Calculated properties

wurtzite AlN, nearest-neighbor Y_Al–Li_Al pair, charge -1, spin 1/2, about Cs symmetry, nucleus: N with 3 Al at 1.82 to 1.84 Å and 1 Li at 1.95 Å, 3.08 Å from the atom with the most spin, mean of 2 alike
functional: PBEsol on HSE06 geometries
¹⁴N Fermi contact hyperfine constant: 5.46 MHz
axial part b of the ¹⁴N hyperfine interaction (A∥ = a_iso + 2b): 5.39 MHz
∫(ρ↑ − ρ↓) dV over the atom's Voronoi cell: 0.112 electrons